Relaxed structures from a DFT study of CO adsorbed on Ir(211) precovered with 9.1 CO per nm²

They can include metastable forms and reference structures, such as a clean host or a free molecule. Learned potentials proposed many of the starting structures, and made any amorphous part.

A slab (C11Ir72O11), relaxed in rev-vdW-DF2 with the first 36 atoms held:
94
Lattice="10.5678 0 0 -2.1136 10.3543 0 0 0 25" pbc="T T F"
Ir 9.511 0.863 6
Ir 7.397 2.589 6
Ir 5.284 4.314 6
Ir 3.17 6.04 6
Ir 1.057 7.766 6
Ir -1.057 9.492 6
Ir 3.523 0 6.788
Ir 1.409 1.726 6.788
Ir -0.705 3.451 6.788
Ir 7.75 5.177 6.788
Ir 5.636 6.903 6.788
Ir 3.523 8.629 6.788
Ir 5.988 0.863 7.575
Ir 3.875 2.589 7.575
Ir 1.761 4.314 7.575
Ir -0.352 6.04 7.575
Ir 8.102 7.766 7.575
Ir 5.988 9.492 7.575
Ir 0 0 8.363
Ir 8.454 1.726 8.363
Ir 6.341 3.451 8.363
Ir 4.227 5.177 8.363
Ir 2.114 6.903 8.363
Ir 0 8.629 8.363
Ir 2.466 0.863 9.151
Ir 0.352 2.589 9.151
Ir 8.806 4.314 9.151
Ir 6.693 6.04 9.151
Ir 4.579 7.766 9.151
Ir 2.466 9.492 9.151
Ir 7.045 0 9.938
Ir 4.932 1.726 9.938
Ir 2.818 3.451 9.938
Ir 0.705 5.177 9.938
Ir -1.409 6.903 9.938
Ir 7.045 8.629 9.938
Ir 9.506 0.86 10.707
Ir 7.393 2.578 10.706
Ir 5.274 4.303 10.702
Ir 3.161 6.035 10.707
Ir 1.056 7.76 10.708
Ir -1.065 9.481 10.709
Ir 1.4 1.714 11.508
Ir 9.848 3.442 11.509
Ir 7.747 5.169 11.475
Ir 5.629 6.897 11.473
Ir 3.518 8.613 11.517
Ir 1.399 10.342 11.505
Ir 5.976 0.856 12.298
Ir 3.867 2.582 12.301
Ir 1.75 4.306 12.298
Ir -0.351 6.029 12.298
Ir 8.104 7.771 12.291
Ir 5.976 9.491 12.299
Ir 2.114 6.886 13.044
Ir 8.445 10.35 13.04
Ir 8.436 1.72 13.052
Ir 6.327 3.464 13.059
Ir 4.237 5.165 13.072
Ir -0.002 8.617 13.052
Ir 6.684 6.029 13.753
Ir 2.433 0.816 13.964
Ir 0.295 2.553 13.962
Ir 8.728 4.289 13.975
Ir 4.577 7.684 13.986
Ir 2.442 9.437 13.961
Ir 7.064 0.018 14.602
Ir 4.979 1.782 14.595
Ir 2.812 3.457 14.602
Ir 0.747 5.242 14.602
Ir 9.147 6.912 14.597
Ir 7.084 8.659 14.59
C 2.045 0.31 15.703
C -0.197 2.148 15.703
C 8.174 4.051 15.727
C 4.482 7.016 15.714
C 2.216 8.97 15.74
C 5.214 2.223 16.391
C 1.107 5.651 16.381
C 7.339 9.012 16.403
C 7.06 0.101 16.464
C 2.69 3.373 16.462
C -1.406 6.897 16.463
O 1.818 0.015 16.795
O 10.064 1.915 16.791
O 7.841 3.952 16.828
O 4.455 6.596 16.789
O 2.122 8.706 16.859
O 5.394 2.534 17.489
O 1.372 5.946 17.467
O 7.533 9.258 17.514
O 7.042 0.128 17.619
O 2.568 3.264 17.605
O 9.153 6.862 17.617

A slab (C11Ir72O11), relaxed in rev-vdW-DF2 with the first 36 atoms held:
94
Lattice="10.5678 0 0 -2.1136 10.3543 0 0 0 25" pbc="T T F"
Ir 9.511 0.863 6
Ir 7.397 2.589 6
Ir 5.284 4.314 6
Ir 3.17 6.04 6
Ir 1.057 7.766 6
Ir -1.057 9.492 6
Ir 3.523 0 6.788
Ir 1.409 1.726 6.788
Ir -0.705 3.451 6.788
Ir 7.75 5.177 6.788
Ir 5.636 6.903 6.788
Ir 3.523 8.629 6.788
Ir 5.988 0.863 7.575
Ir 3.875 2.589 7.575
Ir 1.761 4.314 7.575
Ir -0.352 6.04 7.575
Ir 8.102 7.766 7.575
Ir 5.988 9.492 7.575
Ir 0 0 8.363
Ir 8.454 1.726 8.363
Ir 6.341 3.451 8.363
Ir 4.227 5.177 8.363
Ir 2.114 6.903 8.363
Ir 0 8.629 8.363
Ir 2.466 0.863 9.151
Ir 0.352 2.589 9.151
Ir 8.806 4.314 9.151
Ir 6.693 6.04 9.151
Ir 4.579 7.766 9.151
Ir 2.466 9.492 9.151
Ir 7.045 0 9.938
Ir 4.932 1.726 9.938
Ir 2.818 3.451 9.938
Ir 0.705 5.177 9.938
Ir -1.409 6.903 9.938
Ir 7.045 8.629 9.938
Ir 9.496 0.848 10.701
Ir 7.39 2.584 10.7
Ir 5.273 4.303 10.71
Ir 3.162 6.027 10.71
Ir 1.054 7.758 10.701
Ir -1.068 9.473 10.701
Ir 1.392 1.705 11.47
Ir 9.844 3.446 11.47
Ir 7.744 5.167 11.511
Ir 5.63 6.895 11.511
Ir 3.514 8.621 11.511
Ir 1.408 10.334 11.47
Ir 5.987 0.856 12.296
Ir 3.892 2.593 12.287
Ir 1.762 4.332 12.287
Ir -0.359 6.038 12.296
Ir 8.097 7.753 12.309
Ir 5.977 9.484 12.309
Ir 6.346 3.435 13.042
Ir 4.218 5.166 13.048
Ir 2.096 6.904 13.043
Ir 8.472 1.714 13.06
Ir -0.014 8.643 13.061
Ir 0.029 0.036 13.189
Ir 2.485 0.868 13.753
Ir 0.353 2.609 13.753
Ir 8.796 4.232 13.984
Ir 6.657 5.965 13.957
Ir 4.513 7.716 13.957
Ir 2.387 9.465 13.984
Ir 7.058 0.05 14.595
Ir 4.951 1.761 14.588
Ir 2.757 3.377 14.616
Ir 0.735 5.202 14.588
Ir -1.362 6.926 14.595
Ir 7.03 8.611 14.732
C 8.297 10.166 15.18
C 8.701 3.668 15.747
C 6.284 5.364 15.67
C 3.997 7.227 15.669
C 1.858 9.262 15.748
O 0.249 0.313 16.172
C 7.382 0.333 16.408
C 5.109 2.046 16.426
C 2.448 2.997 16.415
C 0.976 5.41 16.427
C -1.147 7.307 16.406
C 6.722 8.232 16.537
O 6.067 5.01 16.747
O 3.691 6.941 16.744
O 8.679 3.333 16.851
O 1.537 9.175 16.854
O 7.639 0.534 17.517
O 2.219 2.715 17.51
O -0.999 7.604 17.514
O 5.22 2.233 17.56
O 1.133 5.553 17.562
O 6.539 8.007 17.651

A slab (C11Ir72O11), relaxed in rev-vdW-DF2 with the first 36 atoms held:
94
Lattice="10.5678 0 0 -2.1136 10.3543 0 0 0 25" pbc="T T F"
Ir 9.511 0.863 6
Ir 7.397 2.589 6
Ir 5.284 4.314 6
Ir 3.17 6.04 6
Ir 1.057 7.766 6
Ir -1.057 9.492 6
Ir 3.523 0 6.788
Ir 1.409 1.726 6.788
Ir -0.705 3.451 6.788
Ir 7.75 5.177 6.788
Ir 5.636 6.903 6.788
Ir 3.523 8.629 6.788
Ir 5.988 0.863 7.575
Ir 3.875 2.589 7.575
Ir 1.761 4.314 7.575
Ir -0.352 6.04 7.575
Ir 8.102 7.766 7.575
Ir 5.988 9.492 7.575
Ir 0 0 8.363
Ir 8.454 1.726 8.363
Ir 6.341 3.451 8.363
Ir 4.227 5.177 8.363
Ir 2.114 6.903 8.363
Ir 0 8.629 8.363
Ir 2.466 0.863 9.151
Ir 0.352 2.589 9.151
Ir 8.806 4.314 9.151
Ir 6.693 6.04 9.151
Ir 4.579 7.766 9.151
Ir 2.466 9.492 9.151
Ir 7.045 0 9.938
Ir 4.932 1.726 9.938
Ir 2.818 3.451 9.938
Ir 0.705 5.177 9.938
Ir -1.409 6.903 9.938
Ir 7.045 8.629 9.938
Ir 9.507 0.852 10.706
Ir 7.388 2.577 10.702
Ir 5.275 4.309 10.707
Ir 3.169 6.034 10.708
Ir 1.048 7.755 10.709
Ir -1.062 9.489 10.707
Ir 1.394 1.717 11.509
Ir 9.861 3.443 11.475
Ir 7.743 5.172 11.473
Ir 5.632 6.887 11.517
Ir 3.512 8.616 11.505
Ir 1.4 10.343 11.508
Ir 5.981 0.856 12.301
Ir 3.864 2.58 12.298
Ir 1.764 4.303 12.298
Ir -0.351 6.045 12.292
Ir 8.089 7.765 12.299
Ir 5.976 9.485 12.298
Ir 4.227 5.16 13.044
Ir -0.01 8.625 13.04
Ir 8.441 1.739 13.059
Ir 6.351 3.439 13.073
Ir 2.111 6.892 13.05
Ir 8.435 10.349 13.053
Ir 8.798 4.303 13.753
Ir 2.408 0.827 13.963
Ir 0.274 2.566 13.976
Ir 6.69 5.958 13.987
Ir 4.554 7.71 13.96
Ir 2.433 9.443 13.964
Ir 7.095 0.059 14.596
Ir 4.925 1.729 14.602
Ir 2.86 3.515 14.602
Ir 0.697 5.191 14.596
Ir -1.372 6.932 14.59
Ir 7.062 8.645 14.602
C 1.91 0.417 15.7
C -0.263 2.347 15.735
C 6.594 5.289 15.714
C 4.32 7.236 15.736
C 2.039 8.933 15.7
C 7.347 0.526 16.383
C 3.227 3.904 16.385
C -1.135 7.281 16.406
C 4.805 1.625 16.461
C 0.739 5.206 16.462
C 7.038 8.724 16.465
O 1.599 0.181 16.787
O 9.986 2.262 16.841
O 6.566 4.869 16.789
O 1.805 8.634 16.79
O 4.219 6.963 16.853
O 7.539 0.856 17.473
O 3.494 4.188 17.472
O -0.953 7.525 17.52
O 4.684 1.502 17.603
O 0.75 5.195 17.616
O 7.006 8.748 17.62

A slab (C11Ir72O11), relaxed in rev-vdW-DF2 with the first 36 atoms held:
94
Lattice="10.5678 0 0 -2.1136 10.3543 0 0 0 25" pbc="T T F"
Ir 9.511 0.863 6
Ir 7.397 2.589 6
Ir 5.284 4.314 6
Ir 3.17 6.04 6
Ir 1.057 7.766 6
Ir -1.057 9.492 6
Ir 3.523 0 6.788
Ir 1.409 1.726 6.788
Ir -0.705 3.451 6.788
Ir 7.75 5.177 6.788
Ir 5.636 6.903 6.788
Ir 3.523 8.629 6.788
Ir 5.988 0.863 7.575
Ir 3.875 2.589 7.575
Ir 1.761 4.314 7.575
Ir -0.352 6.04 7.575
Ir 8.102 7.766 7.575
Ir 5.988 9.492 7.575
Ir 0 0 8.363
Ir 8.454 1.726 8.363
Ir 6.341 3.451 8.363
Ir 4.227 5.177 8.363
Ir 2.114 6.903 8.363
Ir 0 8.629 8.363
Ir 2.466 0.863 9.151
Ir 0.352 2.589 9.151
Ir 8.806 4.314 9.151
Ir 6.693 6.04 9.151
Ir 4.579 7.766 9.151
Ir 2.466 9.492 9.151
Ir 7.045 0 9.938
Ir 4.932 1.726 9.938
Ir 2.818 3.451 9.938
Ir 0.705 5.177 9.938
Ir -1.409 6.903 9.938
Ir 7.045 8.629 9.938
Ir 9.495 0.848 10.701
Ir 7.39 2.584 10.701
Ir 5.273 4.304 10.71
Ir 3.162 6.028 10.71
Ir 1.054 7.758 10.701
Ir -1.068 9.473 10.701
Ir 1.392 1.705 11.469
Ir 9.844 3.446 11.47
Ir 7.744 5.168 11.511
Ir 5.63 6.895 11.511
Ir 3.514 8.621 11.511
Ir 1.408 10.334 11.47
Ir 5.987 0.857 12.296
Ir 3.892 2.594 12.287
Ir 1.762 4.332 12.287
Ir -0.358 6.037 12.296
Ir 8.097 7.754 12.309
Ir 5.977 9.485 12.309
Ir 6.345 3.436 13.042
Ir 4.218 5.166 13.049
Ir 2.098 6.904 13.042
Ir 8.471 1.715 13.06
Ir -0.014 8.643 13.061
Ir 0.03 0.037 13.188
Ir 2.485 0.867 13.752
Ir 0.352 2.609 13.752
Ir 8.796 4.232 13.984
Ir 6.658 5.967 13.957
Ir 4.515 7.717 13.957
Ir 2.387 9.465 13.984
Ir 7.056 0.05 14.595
Ir 4.951 1.765 14.588
Ir 2.754 3.374 14.618
Ir 0.737 5.205 14.588
Ir -1.364 6.924 14.595
Ir 7.032 8.614 14.733
C 8.3 10.167 15.18
C 8.703 3.659 15.743
C 6.297 5.379 15.677
C 4.011 7.243 15.676
C 1.846 9.258 15.744
O 0.253 0.313 16.172
C 7.349 0.329 16.414
C 5.102 2.078 16.422
C 2.424 2.97 16.408
C 1.011 5.413 16.422
C -1.153 7.265 16.415
C 6.733 8.251 16.543
O 8.681 3.315 16.846
O 6.09 5.036 16.759
O 3.715 6.97 16.757
O 1.515 9.167 16.846
O 7.583 0.525 17.529
O 2.181 2.671 17.495
O -1.009 7.531 17.53
O 5.211 2.286 17.553
O 1.191 5.559 17.554
O 6.56 8.04 17.661

A slab (C11Ir72O11), relaxed in rev-vdW-DF2 with the first 36 atoms held:
94
Lattice="10.5678 0 0 -2.1136 10.3543 0 0 0 25" pbc="T T F"
Ir 9.511 0.863 6
Ir 7.397 2.589 6
Ir 5.284 4.314 6
Ir 3.17 6.04 6
Ir 1.057 7.766 6
Ir -1.057 9.492 6
Ir 3.523 0 6.788
Ir 1.409 1.726 6.788
Ir -0.705 3.451 6.788
Ir 7.75 5.177 6.788
Ir 5.636 6.903 6.788
Ir 3.523 8.629 6.788
Ir 5.988 0.863 7.575
Ir 3.875 2.589 7.575
Ir 1.761 4.314 7.575
Ir -0.352 6.04 7.575
Ir 8.102 7.766 7.575
Ir 5.988 9.492 7.575
Ir 0 0 8.363
Ir 8.454 1.726 8.363
Ir 6.341 3.451 8.363
Ir 4.227 5.177 8.363
Ir 2.114 6.903 8.363
Ir 0 8.629 8.363
Ir 2.466 0.863 9.151
Ir 0.352 2.589 9.151
Ir 8.806 4.314 9.151
Ir 6.693 6.04 9.151
Ir 4.579 7.766 9.151
Ir 2.466 9.492 9.151
Ir 7.045 0 9.938
Ir 4.932 1.726 9.938
Ir 2.818 3.451 9.938
Ir 0.705 5.177 9.938
Ir -1.409 6.903 9.938
Ir 7.045 8.629 9.938
Ir 9.502 0.854 10.71
Ir 7.391 2.578 10.71
Ir 5.275 4.309 10.702
Ir 3.166 6.034 10.706
Ir 1.052 7.761 10.706
Ir -1.06 9.482 10.702
Ir 1.399 1.709 11.48
Ir 9.86 3.447 11.47
Ir 7.735 5.164 11.48
Ir 5.63 6.888 11.511
Ir 3.514 8.618 11.508
Ir 1.395 10.345 11.511
Ir 5.987 0.854 12.304
Ir 3.879 2.576 12.293
Ir 1.766 4.317 12.293
Ir -0.351 6.045 12.293
Ir 8.089 7.767 12.293
Ir 5.98 9.489 12.304
Ir 6.33 3.444 13.044
Ir 4.225 5.162 13.05
Ir 2.109 6.898 13.042
Ir -0.014 8.624 13.05
Ir 8.449 10.342 13.044
Ir 8.44 1.708 13.179
Ir 0.353 2.588 13.824
Ir 8.806 4.315 13.824
Ir 2.392 0.84 13.968
Ir 6.686 5.963 13.968
Ir 4.547 7.692 13.973
Ir 2.401 9.445 13.973
Ir 4.971 1.784 14.598
Ir 2.827 3.472 14.595
Ir 0.733 5.212 14.595
Ir -1.39 6.915 14.595
Ir 7.095 8.679 14.598
Ir 4.891 10.304 14.614
C 9.155 2.584 14.979
C 1.885 0.626 15.742
C 6.578 5.421 15.741
C 4.191 7.113 15.696
C 1.906 8.979 15.696
O 8.983 2.373 16.143
C 5.425 2.139 16.37
C 0.909 5.428 16.438
C 7.355 9.196 16.369
C 2.961 3.51 16.456
C -1.381 7.053 16.456
C 4.758 10.139 16.468
O 3.976 6.759 16.773
O 1.602 8.697 16.773
O 1.594 0.537 16.854
O 6.55 5.116 16.852
O 7.552 9.556 17.449
O 5.737 2.403 17.45
O 3.034 3.525 17.608
O 1.038 5.586 17.574
O -1.382 7.127 17.608
O 4.629 9.98 17.604

A slab (C10Ir72O10), relaxed in rev-vdW-DF2 with the first 36 atoms held:
92
Lattice="10.5678 0 0 -2.1136 10.3543 0 0 0 25" pbc="T T F"
Ir 9.511 0.863 6
Ir 7.397 2.589 6
Ir 5.284 4.314 6
Ir 3.17 6.04 6
Ir 1.057 7.766 6
Ir -1.057 9.492 6
Ir 3.523 0 6.788
Ir 1.409 1.726 6.788
Ir -0.705 3.451 6.788
Ir 7.75 5.177 6.788
Ir 5.636 6.903 6.788
Ir 3.523 8.629 6.788
Ir 5.988 0.863 7.575
Ir 3.875 2.589 7.575
Ir 1.761 4.314 7.575
Ir -0.352 6.04 7.575
Ir 8.102 7.766 7.575
Ir 5.988 9.492 7.575
Ir 0 0 8.363
Ir 8.454 1.726 8.363
Ir 6.341 3.451 8.363
Ir 4.227 5.177 8.363
Ir 2.114 6.903 8.363
Ir 0 8.629 8.363
Ir 2.466 0.863 9.151
Ir 0.352 2.589 9.151
Ir 8.806 4.314 9.151
Ir 6.693 6.04 9.151
Ir 4.579 7.766 9.151
Ir 2.466 9.492 9.151
Ir 7.045 0 9.938
Ir 4.932 1.726 9.938
Ir 2.818 3.451 9.938
Ir 0.705 5.177 9.938
Ir -1.409 6.903 9.938
Ir 7.045 8.629 9.938
Ir 9.506 0.859 10.712
Ir 7.399 2.583 10.699
Ir 5.278 4.308 10.694
Ir 3.159 6.034 10.709
Ir 1.053 7.756 10.712
Ir -1.069 9.478 10.713
Ir 1.398 1.712 11.511
Ir 9.849 3.445 11.516
Ir 7.745 5.167 11.477
Ir 5.63 6.899 11.476
Ir 3.517 8.61 11.516
Ir 1.393 10.336 11.501
Ir 5.981 0.858 12.257
Ir 3.875 2.583 12.261
Ir 1.758 4.296 12.308
Ir -0.347 6.024 12.31
Ir 8.102 7.77 12.301
Ir 5.969 9.494 12.308
Ir 8.434 1.72 13.049
Ir -0.002 8.618 13.046
Ir 6.32 3.455 13.076
Ir 4.239 5.164 13.063
Ir 2.11 6.883 13.053
Ir 8.444 10.347 13.05
Ir 6.681 6.029 13.754
Ir 2.439 0.824 13.97
Ir 0.304 2.554 13.966
Ir 8.73 4.298 13.982
Ir 4.574 7.687 13.983
Ir 2.441 9.439 13.972
Ir 4.932 1.714 14.501
Ir 7.053 0.057 14.603
Ir 2.879 3.474 14.596
Ir 0.737 5.21 14.607
Ir -1.402 6.936 14.598
Ir 7.067 8.649 14.598
C 2.04 0.357 15.717
C -0.18 2.191 15.719
C 8.099 4.074 15.713
C 4.467 7.046 15.721
C 2.156 8.892 15.718
C 3.561 3.427 16.334
C 6.871 0.628 16.369
C 1.121 5.273 16.431
C -1.217 7.113 16.447
C 7.074 9.017 16.427
O 1.79 0.07 16.807
O 10.081 1.994 16.814
O 7.696 3.974 16.79
O 4.432 6.648 16.804
O 1.997 8.541 16.806
O 3.971 3.449 17.417
O 6.8 0.968 17.474
O 1.353 5.348 17.561
O -1.096 7.244 17.588
O 7.115 9.241 17.56
